DFT results

the intermediate in the aqueous cleavage of the Si-O bond of Si(C2H5)(OH)2-OSiH3 (a cluster model of a low-k film or a silane's monolayer) by water, 3 further explicit waters, in pure water, associative path; at this point: adduct / B3LYP-D4/C-PCM / silicon–oxygen separation along the bond to the leaving group: 1.780 Å
monoclinic hafnium dioxide, lithium substitutional on hafnium, net charge -1 e / r²SCAN (remark: such values missed their lab check, which had only other elements; the frozen core may make Hf's shifts 10 to 20% too large) / initial-state Hf 4f core-level binding-energy shift relative to the perfect crystal (single atom 3.2 Å from the defect center, lower value of the 2 inequivalent sites at that distance): -0.39 eV / Hf 4f BE shift vs. defect-free bulk in the initial-state approximation (single atom 3.2 Å from the defect centre, higher-valued of 2 environments at this distance): -0.14 eV / initial-state Hf 4f core-level binding-energy shift relative to the perfect crystal (single atom 3.5 Å from the defect center, lower value of the 2 inequivalent sites at that distance): -0.35 eV / Hf 4f BE shift vs. defect-free bulk in the initial-state approximation (single atom 3.5 Å from the defect centre, higher-valued of 2 environments at this distance): -0.27 eV / initial-state Hf 4f BE shift vs. pristine bulk (one atom, 3.6 Å from defect center): -0.49 eV / initial-state Hf 4f BE shift vs. pristine bulk (one atom, 3.7 Å from defect center): -0.08 eV
RhF5 in P21/c / RPBE//rev-vdW-DF2 (remark: open d shells are described poorly without a U; only collinear orders in a small cell were searched) / M<sub>tot</sub> per f.u.: 2 μB / maximum local magnetic moment: 1.12 μB
Cu (copper) in #225, hydrogen diffusing interstitially, 1 × 10⁵ Pa H<sub>2</sub>, excl. tunneling, ideal dilute solution assumed with no compound forming / r²SCAN+rVV10 + harmonic transition-state theory on rescaled r²SCAN geometries and vibrations (remark: the same calculation in r2SCAN missed its lab check on activation energies) / log10 permeability in atoms/(m·s) at 100 °C: 8.1 / log10 permeability in atoms/(m·s) at 400 °C: 13.2 / log10 permeability in atoms/(m·s) at 800 °C: 15.5